First-principles data

amorphous SiO$_{2}$ with 4.1×10¹⁴ OH/cm², reaction O-[C3H9Si]* + AlH3(NMe3) → O-AlH2(NMe3)* + [C3H9Si]H (AlH3(NMe3) = trihydrido(trimethylamine)aluminium) at a full inhibitor layer of (dimethylamino)trimethylsilane (bound by SiMe3(NMe2) + H* → SiC3H9* + C2H7N; 2.8 per nm²), less one molecule per cell,, 1.45 nm² surface unit cell, gas-phase pressure of 10 Pa by transition-state theory on ωB97M-V//r2SCAN+rVV10 (remark: not checked against measurements; from a constrained structure, not a true saddle; one patch of a glass that a learned potential made; the slab has a lower form; with estimated vibrations) => log10 of the site-normalized net reaction rate in s⁻¹ at 150 °C, with competing channels neglected -5.4, log10 of the site-normalized net reaction rate in s⁻¹ at 250 °C, with competing channels neglected -4.6, log10 of the site-normalized net reaction rate in s⁻¹ at 350 °C, with competing channels neglected -4.0
bare tungsten(110), reaction Hf(OiPr)4 → C12H27HfO4* + H* (by C-H scission; Hf(OiPr)4 = tetraisopropoxohafnium) at a full inhibitor layer of aniline (bound by aniline → C6H6N* + ½ H2; 2.7 per nm²), 1.48 nm² surface unit cell, gas-phase pressure of 10 Pa by transition-state theory on optB88-vdW//r2SCAN+rVV10 (remark: not checked against measurements; assumes that the H is carried off; with estimated vibrations) => log10 of the site-normalized net reaction rate in s⁻¹ at 150 °C, with competing channels neglected -6.2, log10 of the site-normalized net reaction rate in s⁻¹ at 250 °C, with competing channels neglected -4.5, log10 of the site-normalized net reaction rate in s⁻¹ at 350 °C, with competing channels neglected -4.8
bare copper(111), reaction Cu(hfac)2 → Cu(hfac)* + hfac* (Cu(hfac)2 = bis(hexafluoroacetylacetonato)copper) at a full inhibitor layer of aniline (bound by aniline → C6H6N* + ½ H2; 5.4 per nm²), less one molecule per cell,, 1.48 nm² surface unit cell, gas-phase pressure of 10 Pa by transition-state theory on optB88-vdW//r2SCAN+rVV10 (remark: not checked against measurements; a lower path may exist; crowded by its periodic images; from a constrained structure, not a true saddle; other bonds change too; the final products' energy is unknown; with estimated vibrations) => log10 of the site-normalized net reaction rate in s⁻¹ at 150 °C, with competing channels neglected -48.1, log10 of the site-normalized net reaction rate in s⁻¹ at 250 °C, with competing channels neglected -38.8, log10 of the site-normalized net reaction rate in s⁻¹ at 350 °C, with competing channels neglected -32.7
Si0.5Ge0.5(100)-(2×1), with one H on each dimer atom, reaction Ge-H* + Ru(EtCp)2 → Ge-Ru(EtCp)* + EtCpH (Ru(EtCp)2 = bis(ethylcyclopentadienyl)ruthenium), 1.22 nm² cell, gas at 10 Pa by transition-state theory on HSE06-D3(BJ)//r2SCAN+rVV10 (remark: r2SCAN+rVV10 missed its lab check on sticking probabilities; one random arrangement of the alloy) => log10 of the site-normalized net reaction rate in s⁻¹ at 150 °C, with competing channels neglected -16.2, log10 of the site-normalized net reaction rate in s⁻¹ at 250 °C, with competing channels neglected -12.8, log10 of the site-normalized net reaction rate in s⁻¹ at 350 °C, with competing channels neglected -10.7, log10 of the site-normalized net reaction rate in s⁻¹ at 450 °C, with competing channels neglected -9.3
amorphous HfO$_{2}$ with no terminating surface groups, reaction [C6H5N]H* + Hf(NMe2)4 → [C6H5N]Hf(NMe2)3* + HNMe2 (Hf(NMe2)4 = tetrakis(dimethylamido)hafnium) at a full inhibitor layer of aniline (bound by aniline → C6H6N* + H*; 1.7 per nm²), 1.19 nm² surface unit cell, gas-phase pressure of 10 Pa by transition-state theory on ωB97M-V//r2SCAN+rVV10 (remark: not checked against measurements; one patch of a glass that a learned potential made; with estimated vibrations) => log10 of the site-normalized net reaction rate in s⁻¹ at 150 °C, with competing channels neglected -12.9, log10 of the site-normalized net reaction rate in s⁻¹ at 250 °C, with competing channels neglected -9.0, log10 of the site-normalized net reaction rate in s⁻¹ at 350 °C, with competing channels neglected -8.4
bare ruthenium(0001), reaction [C4H11O3Si]H* + Ru(EtCp)2 → [C4H11O3Si]Ru(EtCp)* + EtCpH (Ru(EtCp)2 = bis(ethylcyclopentadienyl)ruthenium) at a full inhibitor layer of butyltrihydroxysilane (bound by Si(nBu)(OH)3 → SiC4H11O3* + ½ H2; 5.1 per nm²), 1.57 nm² surface unit cell, gas-phase pressure of 10 Pa by transition-state theory on r2SCAN+rVV10 (remark: not checked against measurements; from a constrained structure, not a true saddle; the final products' energy is unknown; with estimated vibrations) => log10 of the site-normalized net reaction rate in s⁻¹ at 150 °C, with competing channels neglected -50.6, log10 of the site-normalized net reaction rate in s⁻¹ at 250 °C, with competing channels neglected -41.3, log10 of the site-normalized net reaction rate in s⁻¹ at 350 °C, with competing channels neglected -34.9
amorphous MoO$_{3}$ slab with a surface OH density of 4.1 per nm², modeling the native oxide on molybdenum, reaction O-[C4H12NSi]* + MoO2Cl2 → O-MoOCl2(O[C4H12NSi])* at a full inhibitor layer of bis(dimethylamino)dimethylsilane (bound by SiMe2(NMe2)2 + H* → SiC4H12N* + C2H7N; 2.0 per nm²), 1.46 nm² surface unit cell, gas-phase pressure of 10 Pa by transition-state theory on optB88-vdW//r2SCAN+rVV10 (remark: not checked against measurements; one patch of a glass that a learned potential made; the product can fall back, so it assumes a further step that takes 1 s; with estimated vibrations) => log10 of the site-normalized net reaction rate in s⁻¹ at 250 °C, with competing channels neglected -9.0, log10 of the site-normalized net reaction rate in s⁻¹ at 400 °C, with competing channels neglected -9.7, log10 of the site-normalized net reaction rate in s⁻¹ at 550 °C, with competing channels neglected -10.5
a-WO$_{3}$ with 4.1 OH/nm² (W native oxide model), reaction C4H10O3P* + H* → C4H10 + HO3P* at a full inhibitor layer of butylphosphonic acid (bound by BuPO3H2 + OH* → PC4H10O3* + H2O; 1.4 per nm²), supercell area of 1.46 nm² by transition-state theory on ωB97M-V//r2SCAN+rVV10 (remark: r2SCAN+rVV10 missed its lab check on layers' densities and losses; a lower path may exist; one patch of a glass that a learned potential made; other bonds change too; with estimated vibrations) => log10 of the site-normalized net reaction rate in s⁻¹ at 150 °C, with competing channels neglected -20.5, log10 of the site-normalized net reaction rate in s⁻¹ at 250 °C, with competing channels neglected -14.1, log10 of the site-normalized net reaction rate in s⁻¹ at 350 °C, with competing channels neglected -9.7, log10 of the site-normalized net reaction rate in s⁻¹ at 450 °C, with competing channels neglected -6.6
bare Pt(111), reaction [C5H4N]* + MoCl5 → Cl* + [C5H4N]MoCl4* at a full inhibitor layer of pyridine (bound by pyridine → C5H4N* + ½ H2; 4.2 per nm²), 1.67 nm² cell, gas at 10 Pa by transition-state theory on r2SCAN+rVV10 (remark: not checked against measurements; each molecule is taken to wait as the bound ion; from a constrained structure, not a true saddle; the adsorbed precursor is ionized, so this holds only at about one per cell; the product can fall back, so it assumes a further step that takes 1 s; with estimated vibrations) => log10 of the site-normalized net reaction rate in s⁻¹ at 250 °C, with competing channels neglected -14.0, log10 of the site-normalized net reaction rate in s⁻¹ at 400 °C, with competing channels neglected -11.0, log10 of the site-normalized net reaction rate in s⁻¹ at 550 °C, with competing channels neglected -9.3
amorphous Si3N4 with 4.3 NH2 and 4.3 NH per nm², carrying the product of RuCpEt(CO)2 → RuC9H10O2* (with new covalent bonds), reaction Ru(C5H5)Et(CO)2* + H2 → RuH(C5H5)(CO)2* + C2H6, 1.16 nm² cell, gas at 10 Pa by transition-state theory on HSE06-D3(BJ)//r2SCAN+rVV10 (remark: not checked against measurements; a higher saddle may lie on the way; an approximate top, which may be no true saddle; its edge-sharing tetrahedra may be unusually reactive; one patch of a glass that a learned potential made; the adsorbed and transition states count from slightly different forms of the surface; the reference surface relaxed to a lower form; the slab has a lower form; with estimated vibrations) => log10 of the site-normalized net reaction rate in s⁻¹ at 150 °C, with competing channels neglected -19.3, log10 of the site-normalized net reaction rate in s⁻¹ at 250 °C, with competing channels neglected -15.1, log10 of the site-normalized net reaction rate in s⁻¹ at 350 °C, with competing channels neglected -12.3, log10 of the site-normalized net reaction rate in s⁻¹ at 450 °C, with competing channels neglected -10.3
amorphous Al$_{2}$O$_{3}$ with 7.2×10¹⁴ OH/cm², reaction O-H* + MoO2(acac)2 → O-MoO2(acac)* + Hacac (MoO2(acac)2 = bis(acetylacetonato)dioxomolybdenum) at a full inhibitor layer of acetic acid (bound by AcOH + OH* → C2H3O2* + H2O; 5.4 per nm²), 1.11 nm² surface unit cell, gas-phase pressure of 10 Pa by transition-state theory on ωB97M-V//r2SCAN+rVV10 (remark: not checked against measurements; crowded by its periodic images; one patch of a glass that a learned potential made; the inhibitors move aside, over an unknown barrier; the reference layer relaxed to a lower form; the slab has a lower form; with estimated vibrations) => log10 of the site-normalized net reaction rate in s⁻¹ at 150 °C, with competing channels neglected -25.0, log10 of the site-normalized net reaction rate in s⁻¹ at 250 °C, with competing channels neglected -21.1, log10 of the site-normalized net reaction rate in s⁻¹ at 350 °C, with competing channels neglected -18.5
clean TiN(100), reaction [C11H19O2]* + Mo(CO)6 → [C11H19O2]Mo(CO)5* + CO at a full inhibitor layer of 2,2,6,6-tetramethyl-3,5-heptanedione (enol) (bound by Hthd → C11H19O2* + ½ H2; 1.7 per nm²), less one molecule per cell,, 1.78 nm² surface unit cell, gas-phase pressure of 10 Pa by transition-state theory on rev-vdW-DF2//r2SCAN+rVV10 (remark: not checked against measurements; a lower path may exist; from a constrained structure, not a true saddle; its electronic state is in doubt; the final products' energy is unknown; with estimated vibrations) => log10 of the site-normalized net reaction rate in s⁻¹ at 150 °C, with competing channels neglected -34.9, log10 of the site-normalized net reaction rate in s⁻¹ at 250 °C, with competing channels neglected -28.6, log10 of the site-normalized net reaction rate in s⁻¹ at 350 °C, with competing channels neglected -24.3
4H-SiC(0001) with each outermost Si atom capped by a single OH, reaction Ru(PhEt)(Et-chd) → Ru(PhEt)* + Et-chd (with further changes of bonds; Ru(PhEt)(Et-chd) = (1-ethyl-1,4-cyclohexadiene)(ethylbenzene)ruthenium), 0.98 nm² surface unit cell, gas-phase pressure of 10 Pa by transition-state theory on rev-vdW-DF2//r2SCAN+rVV10 (remark: this method missed its lab check on sticking probabilities; a lower path may exist; crowded by its periodic images; from a constrained structure, not a true saddle; on the hexagonally stacked one of this polytype's two terraces; other bonds change too; with estimated vibrations) => log10 of the site-normalized net reaction rate in s⁻¹ at 150 °C, with competing channels neglected -26.0, log10 of the site-normalized net reaction rate in s⁻¹ at 250 °C, with competing channels neglected -21.3, log10 of the site-normalized net reaction rate in s⁻¹ at 350 °C, with competing channels neglected -18.1, log10 of the site-normalized net reaction rate in s⁻¹ at 450 °C, with competing channels neglected -15.7
bare Co(0001), reaction RuCpEt(CO)2 → C9H9O2Ru* + H* (by C-H scission; RuCpEt(CO)2 = dicarbonyl(cyclopentadienyl)(ethyl)ruthenium), 0.84 nm² cell, gas at 10 Pa by transition-state theory on r2SCAN+rVV10 (remark: this method missed its lab check on sticking probabilities; assumes that the H is carried off; with estimated vibrations) => log10 of the site-normalized net reaction rate in s⁻¹ at 150 °C, with competing channels neglected 4.2, log10 of the site-normalized net reaction rate in s⁻¹ at 250 °C, with competing channels neglected 4.2, log10 of the site-normalized net reaction rate in s⁻¹ at 350 °C, with competing channels neglected 4.1, log10 of the site-normalized net reaction rate in s⁻¹ at 450 °C, with competing channels neglected 4.1
CoSi$_{2}$(111) (bare, Si-Co-Si termination), reaction Ru(tmm)(CO)3 → Ru(tmm)(CO)2* + CO* (Ru(tmm)(CO)3 = tricarbonyl(trimethylenemethane)ruthenium) at a full inhibitor layer of (dimethylamino)trimethylsilane (bound by SiMe3(NMe2) → SiC5H14N* + H*; 2.7 per nm²), 1.10 nm² surface unit cell, gas-phase pressure of 10 Pa by transition-state theory on r2SCAN+rVV10 (remark: not checked against measurements; a higher saddle may lie on the way; a spectator ligand has slipped on or left its metal; from a constrained structure, not a true saddle; the product can fall back, so it assumes a further step that takes 1 s; the top may be a constrained point on the way into the layer; with estimated vibrations) => log10 of the site-normalized net reaction rate in s⁻¹ at 150 °C, with competing channels neglected -31.9, log10 of the site-normalized net reaction rate in s⁻¹ at 250 °C, with competing channels neglected -28.8, log10 of the site-normalized net reaction rate in s⁻¹ at 350 °C, with competing channels neglected -26.7
(110)-oriented Mo with a (2×1) superstructure of O in threefold hollows (one O per two surface Mo atoms), reaction Ru(tmm)(CO)3 → RuC6H6O2* + CO* (Ru(tmm)(CO)3 = tricarbonyl(trimethylenemethane)ruthenium) at a full inhibitor layer of aniline (bound by aniline → C6H6N* + ½ H2; 3.9 per nm²), 1.82 nm² surface unit cell, gas-phase pressure of 10 Pa by transition-state theory on r2SCAN+rVV10 (remark: not checked against measurements; a higher saddle may lie on the way; from a constrained structure, not a true saddle; the inhibitors move aside, over an unknown barrier; the product can fall back, so it assumes a further step that takes 1 s; with estimated vibrations) => log10 of the site-normalized net reaction rate in s⁻¹ at 150 °C, with competing channels neglected -35.2, log10 of the site-normalized net reaction rate in s⁻¹ at 250 °C, with competing channels neglected -31.4, log10 of the site-normalized net reaction rate in s⁻¹ at 350 °C, with competing channels neglected -28.8
w-CoO(0001) with a bridging OH density of 5.7 × 10¹⁴ cm⁻² (Co native oxide model), reaction Ru(tmm)(CO)3 → Ru(tmm)(CO)2* + CO (Ru(tmm)(CO)3 = tricarbonyl(trimethylenemethane)ruthenium) at a full inhibitor layer of butanethiol (bound by BuSH + OH* → C4H9S* + H2O; 5.7 per nm²), 1.40 nm² surface unit cell, gas-phase pressure of 10 Pa by transition-state theory on r2SCAN+rVV10 (remark: not checked against measurements; a structure isn't fully relaxed; from a constrained structure, not a true saddle; the final products' energy is unknown; with estimated vibrations) => log10 of the site-normalized net reaction rate in s⁻¹ at 150 °C, with competing channels neglected -89.9, log10 of the site-normalized net reaction rate in s⁻¹ at 250 °C, with competing channels neglected -72.8, log10 of the site-normalized net reaction rate in s⁻¹ at 350 °C, with competing channels neglected -61.2
OH-terminated disordered RuO$_{2}$ layer on Ru(0001) at 3.8 OH/nm², modelling native ruthenium oxide, reaction RuCp2 → C10H9Ru* + H* (by C-H scission; RuCp2 = bis(cyclopentadienyl)ruthenium), 1.57 nm² surface unit cell, gas-phase pressure of 10 Pa by transition-state theory on optB88-vdW//r2SCAN+rVV10 (remark: r2SCAN+rVV10 missed its lab check on sticking probabilities; a higher saddle may lie on the way; a lower path may exist; its electronic state is in doubt; one patch of a glass that a learned potential made; the product can fall back, so it assumes a further step that takes 1 s; with estimated vibrations) => log10 of the site-normalized net reaction rate in s⁻¹ at 150 °C, with competing channels neglected -10.7, log10 of the site-normalized net reaction rate in s⁻¹ at 250 °C, with competing channels neglected -10.6, log10 of the site-normalized net reaction rate in s⁻¹ at 350 °C, with competing channels neglected -11.2, log10 of the site-normalized net reaction rate in s⁻¹ at 450 °C, with competing channels neglected -11.5
wurtzite-phase ZnO(0001) hydroxylated to a coverage of 5.6 bridge-bonded OH per nm², reaction [C4H9S]* + Ru(EtCp)2 → EtCp* + [C4H9S]Ru(EtCp) (Ru(EtCp)2 = bis(ethylcyclopentadienyl)ruthenium) at a full inhibitor layer of butanethiol (bound by BuSH + OH* → C4H9S* + H2O; 5.5 per nm²), 1.44 nm² surface unit cell, gas-phase pressure of 10 Pa by transition-state theory on optB88-vdW//r2SCAN+rVV10 (remark: not checked against measurements; from a constrained structure, not a true saddle; the final products' energy is unknown; the polar slab has an unscreened field; with estimated vibrations) => log10 of the site-normalized net reaction rate in s⁻¹ at 150 °C, with competing channels neglected -99.2, log10 of the site-normalized net reaction rate in s⁻¹ at 250 °C, with competing channels neglected -80.4, log10 of the site-normalized net reaction rate in s⁻¹ at 350 °C, with competing channels neglected -67.6
clean NiSi(010) facet (space group No. 62 in the Pnma setting, shortest lattice vector b), reaction MoCl5 → MoCl4* + Cl* at a full inhibitor layer of (dimethylamino)trimethylsilane (bound by SiMe3(NMe2) → SiC5H14N* + ½ H2; 0.9 per nm²), 1.13 nm² surface unit cell, gas-phase pressure of 10 Pa by transition-state theory on optB88-vdW//r2SCAN+rVV10 (remark: not checked against measurements; an unconfirmed saddle; the product can fall back, so it assumes a further step that takes 1 s; the slab has a lower form; with estimated vibrations) => log10 of the site-normalized net reaction rate in s⁻¹ at 250 °C, with competing channels neglected 0.5, log10 of the site-normalized net reaction rate in s⁻¹ at 400 °C, with competing channels neglected 0.4, log10 of the site-normalized net reaction rate in s⁻¹ at 550 °C, with competing channels neglected 0.3
bare Ge(100) in the p(2×2) buckled-dimer reconstruction, reaction Si3H8 → SiH(SiH3)2* + H*, 1.28 nm² surface unit cell, gas-phase pressure of 10 Pa by transition-state theory on r2SCAN+rVV10 (remark: this method missed its lab check on sticking probabilities; a lower path may exist) => log10 of the site-normalized net reaction rate in s⁻¹ at 150 °C, with competing channels neglected 2.5, log10 of the site-normalized net reaction rate in s⁻¹ at 250 °C, with competing channels neglected 1.8, log10 of the site-normalized net reaction rate in s⁻¹ at 350 °C, with competing channels neglected 1.4, log10 of the site-normalized net reaction rate in s⁻¹ at 450 °C, with competing channels neglected 0.7
NH$_{2}$/OH/NH-terminated amorphous Si$_{2}$N$_{2}$O (1.7, 3.4 and 3.4 groups/nm², respectively), reaction O-H* + Hf(NMe2)4 → O-Hf(NMe2)3* + HNMe2 (Hf(NMe2)4 = tetrakis(dimethylamido)hafnium) at a full inhibitor layer of (dimethylamino)trimethylsilane (bound by SiMe3(NMe2) + H* → SiC3H9* + C2H7N; 2.5 per nm²), 1.18 nm² surface unit cell, gas-phase pressure of 10 Pa by transition-state theory on optB88-vdW//r2SCAN+rVV10 (remark: not checked against measurements; from a constrained structure, not a true saddle; its edge-sharing tetrahedra may be unusually reactive; one patch of a glass that a learned potential made; the final products' energy is unknown; the slab has a lower form; with estimated vibrations) => log10 of the site-normalized net reaction rate in s⁻¹ at 150 °C, with competing channels neglected -51.3, log10 of the site-normalized net reaction rate in s⁻¹ at 250 °C, with competing channels neglected -43.3, log10 of the site-normalized net reaction rate in s⁻¹ at 350 °C, with competing channels neglected -37.8